First-principles data

Formula & Symmetry & System & Theory & Result & experiment \\
\hline
InAlO3 & R3c & - & SevenNet-0 (machine-learned potential) & bulk modulus B0 161 GPa & - \\
CoNiSn4 & P4/mmm & Fe incorporated on the Ni sublattice, 1-in-4 replacement & DFT-PBE & electronic density of states near the Fermi level (within about 0.4 eV) 0.588 states/eV per atom & - \\
ordered Mg0.5Zn0.5O & R-3m & neutral Zn on the Mg site, 28 atoms per supercell & B3LYP & calculated largest Eg near the Fermi energy 4.555 eV; calculated energy of the lowest unoccupied state relative to the highest occupied state 4.555 eV & Mg0.5Zn0.5O (alloy): band gap 4.5 eV (film) \\
TaNbAsP & Imm2 & (010) surface, 6.8 Å film & DFT-r2SCAN & electronic density of states near the Fermi level (within about 0.2 eV) 0.461 states/eV per atom & - \\